Formula; Case; Theory; Remark; Result
O_i near the a-HfO2/a-InGa3Zn2O8 interface; 6.3 Å into the amorphous InGa3Zn2O8 from interface 1, bonded to 1 Ga + 1 O at charge +1, bonded to 1 Ga + 1 In + 2 Zn at charge -2; HISS; "one site in one model; a metastable level in HSE06; the glass itself may hold the carrier; includes a wider rearrangement of the stack; the defect moves or rebonds away from this site; not converged with the cell's size; its depth differs with its charge; the same calculation in HSE06 missed its lab check"; (0/-1) charge transition level above the a-InGa3Zn2O8 VBM 3.63 eV
V_O with added N near the a-Al2O3/a-InGa3Zn2O8 interface; 0.7 Å from interface 1 on the amorphous Al2O3 side; TASK; "one site in one model; the glass itself may hold the carrier; the passivant doesn't stay bonded at the defect; includes a wider rearrangement of the stack; an unsure charge correction; the same calculation in HSE06 missed its lab check"; (+5/+4) charge transition level above the a-InGa3Zn2O8 VBM 0.50 eV